DFT results

* MgAl2O4 spinel in Fd-3m, cubic, +2.4% uniaxial deformation along [111]: LMBJ calculated energy gap 7.5 eV
* InGa5Sb6 in Pmm2, orthorhombic: PBEsol (remark: without LO-TO splitting) highest phonon wavenumber at q = 0 (without LO–TO splitting) 215 1/cm
* BaFe2C2 in I4/mmm, +3% biaxial strain in the (001) plane, other dimensions held: LDA (VWN) calculated energy gap 0.0 eV
* Sr2SnS3 in C2/c, monoclinic: AK13 (remark: doubtful) harmonic mean of the directional hole effective masses 0.728 m0
* Cd2Hg2ZnSe5 in Cm, monoclinic, -1.5% isotropic strain within the (001) plane: Stillinger-Weber (force field) (remark: without LO-TO splitting) highest phonon wavenumber at q = 0 (without LO–TO splitting) 309 1/cm
* K2LiScBr6 in I4/m: PBEsol (remark: doubtful) electron effective mass m* 2.38 m0
* VFe4Pd in F-43m, on the lattice of NbFe4Pd: PBEsol+DMFT max. long-lived d moment (PM state) 1.601 Bohr magnetons, maximum equal-time d-shell moment 2.304 Bohr magnetons, quasiparticle mass enhancement factor m*/mb 3.783
* PtMn in P4/mmm, tetragonal, uniaxially strained by +1.6% along [001], zero transverse strain: PBEsol strain energy 3.163 meV atom⁻¹, uniaxial normal stress (compression negative) 4.664 GPa
* Mg2Cd3S4Te in R3m, rhombohedral: r2SCAN+SOC calculated min. direct gap 0.590 eV
* Rh4Co in C2/m: PBEsol+DMFT calculated energy gap 0.0 eV
* InGa2N2Sb in Cm, monoclinic: PBEsol (remark: doubtful) density of electronic states g(E) within roughly 0.4 eV on either side of the Fermi level 0.171 states/eV per atom
* PtZn2Ga in P63/mmc, hexagonal: PBEsol atomic volume 15 A^3/atom
* BaTiRhP2 in F222, orthorhombic: HSE06 density of electronic states g(E) within roughly 0.4 eV on either side of the Fermi level 0.313 states/eV per atom
* Ba2Ca2SiGeS8 in Pm: r²SCAN atomic volume 25 A^3/atom
* Zr4Ta4SiGe3 in Amm2: LDA density of electronic states g(E) within roughly 0.4 eV on either side of the Fermi level 0.527 states/eV per atom
* NaRhTe2 in R-3m, rhombohedral: PBEsol bulk modulus 44 GPa
* ilmenite-type ZnMnO3: PBEsol+DMFT max. long-lived d moment (PM state) 2.949 Bohr magnetons, maximum equal-time d-shell moment 3.145 Bohr magnetons
* CsF3 in R-3m: HSE06 a 5.464 Å, c lattice constant 9.381 Å, crystal density 3.901 g/cc, average distance from each atom to its closest neighbor 2.018 Å
* InNbO4 in F-43m, cubic: r²SCAN lowest zone-center optical phonon frequency (negative if imaginary) 14.19 1/cm, average ε∞ 2.298, n∞ (orientational average) 1.516, double refraction (ne − no) 0.000
* chalcopyrite CuBSe2, -4.5% biaxial strain parallel to (100), zero out-of-plane strain: HISS+SOC lowest zone-center optical phonon frequency (negative if imaginary) 69.77 1/cm
* Mg3Cu3S4Te2 in P3m1, at 4 GPa: MS-PBEl atomic volume 21 A^3/atom
* Li2GeSiS4 in Fmm2, orthorhombic: PET-OMat-S (machine-learned potential) isotropic shear modulus μ (Hill approximation) 16.28 GPa, polycrystalline Young's modulus (Hill) 42.29 GPa, Voigt-Reuss-Hill Poisson ratio ν_VRH 0.299, vL (polycrystal) 4.824 km s⁻¹, S-wave velocity of the polycrystalline material 2.584 km s⁻¹, θD^el 313.1 K
* GaIn2As2Sb in I-4m2: LDA bulk modulus 59 GPa
* FrRbCuAgTe2 in C2/m: HSEsol electron effective mass m* 0.14 m0